DFT results

ordered Hf0.5Zr0.5O2 (space group Pc, no. 7), tungsten on the hafnium site (WHf), total magnetic moment 3 μB for q = -1 and 2 μB for q = -2 | DFT-HSE06 (remark: one charge is never the lowest (negative U)) | transition level ε(−/2−) measured from the VBM 5.06 eV | transition level ε(−/2−) measured down from the CBM 0.56 eV